optB88-vdW predicts that the neutral sulfur vacancy (VS) (site 3 of 3) in W3MoS6Te2 (P-6m2) (36-atom cell) has a theoretical energy gap between occupied and unoccupied states of 0.000 eV.
GGA-PBEsol gives Si substituting for As (site 5 of 6) in In7AlAs8 (Pmm2) (12.5% Si) a theoretical energy gap between occupied and unoccupied states of 0.000 eV.
HSE gives Bi substituting for As in chalcopyrite CdSnAs2 (I-42d) (1 in 16) a theoretical energy gap between occupied and unoccupied states of 0.097 eV.
DD-RSH-CAM predicts that Ir substituting for Ca in cubic CaSiO3 perovskite (Pm-3m) (1 in 7) has a theoretical energy gap between occupied and unoccupied states of 5.017 eV, a total spin magnetic moment of the cell of 3 μB and a maximum local spin moment of 2.577 μB.
HSE predicts that a neutral B vacancy (next to 2 As and 2 P) in B4P2AsSb (P-4m2) (32-atom cell) has a theoretical energy gap between occupied and unoccupied states of 0.000 eV.
PBEsol+D3 predicts that a phosphorus substitutional on selenium (PSe) (3-fold site) in γ-Sr2GeSe4 (1 in 16) has a theoretical energy gap between occupied and unoccupied states of 0.225 eV.
r²SCAN predicts that a bismuth substitutional on sulfur (BiS) in Cu2HgSiS2Te2 (C2) (1 in 8) has a theoretical energy gap between occupied and unoccupied states of 0.000 eV.
AM05 predicts that In4Ga3AlSb8 (Pm) has a theoretical energy gap between occupied and unoccupied states of 0.079 eV.
HSE gives V substituting for Zr (site 2 of 2) in Zr3Ni4Bi2Sb2 (Fmm2) (1 in 9) a theoretical energy gap between occupied and unoccupied states of 0.000 eV, a total spin magnetic moment of the cell of 1 μB and a maximum local spin moment of 1.986 μB.
LDA predicts that Cd2HgZn2Se5 (R3m) has a theoretical energy gap between occupied and unoccupied states of 0.000 eV.
N12 gives a neutral Te-on-Se antisite (site 1 of 3) in Hf3S2Se3Te (Cm) (27-atom cell) a theoretical energy gap between occupied and unoccupied states of 0.048 eV.
TM predicts that the neutral arsenic vacancy (VAs) (site 2 of 2) in Ga3NAs2 (C222_1) (24-atom cell) has a theoretical energy gap between occupied and unoccupied states of 0.000 eV.
HSE gives a manganese substitutional on cobalt (MnCo) in NaYCo4O8 (F-43m) (1 in 8) a theoretical energy gap between occupied and unoccupied states of 1.944 eV, a total spin magnetic moment of the cell of 2 μB and a maximum local spin moment of 1.972 μB.
GGA-PBEsol predicts that a neutral Sn vacancy in Y4CSn2 (I4/mmm) (35-atom cell) has a theoretical energy gap between occupied and unoccupied states of 0.000 eV.
r²SCAN predicts that a tellurium substitutional on antimony (TeSb) (site 1 of 3) in ordered InP0.625Sb0.375 (Pm) (1 in 6) has a theoretical energy gap between occupied and unoccupied states of 0.000 eV.
GGA-PBEsol gives Ge substituting for Ga (site 1 of 3) in GaAlAsSb (Cm) (1 in 9) a theoretical energy gap between occupied and unoccupied states of 0.000 eV.
AM05 predicts that W substituting for Sc in Sc4C3 (I-43d) (1 in 16) has a theoretical energy gap between occupied and unoccupied states of 0.000 eV.
rVV10 predicts that Sb2Se2Te (R-3m) has a theoretical energy gap between occupied and unoccupied states of 0.172 eV.
rVV10 gives V substituting for Hf (site 4 of 4) in Hf2S3Se (P3m1) (1 in 12) a theoretical energy gap between occupied and unoccupied states of 0.000 eV.
r²SCAN+D4 predicts that the neutral cadmium vacancy (VCd) (site 2 of 3) in Rb2Cd5As4 (Cmcm) (44-atom cell) has a theoretical energy gap between occupied and unoccupied states of 0.000 eV.
HSE predicts that the neutral phosphorus vacancy (VP) in LiCdPSe4 (I-4) (35-atom cell) has a theoretical energy gap between occupied and unoccupied states of 1.108 eV, a total spin magnetic moment of the cell of 1 μB and a maximum local spin moment of 0.257 μB.
LDA gives a selenium substitutional on arsenic (SeAs) (site 2 of 2) in ordered InP0.4As0.6 (F222) (1 in 9) a theoretical energy gap between occupied and unoccupied states of 0.000 eV.
LDA predicts that an antimony substitutional on germanium (SbGe) in GeAs2Te4 (R-3m) (1 in 4) has a theoretical energy gap between occupied and unoccupied states of 0.000 eV.
HSE predicts that a chlorine substitutional on selenium (ClSe) (next to 1 Pb and 5 Sn) in PbSnSe2 (P4/nmm) (12.5% Cl) has a theoretical energy gap between occupied and unoccupied states of 0.000 eV.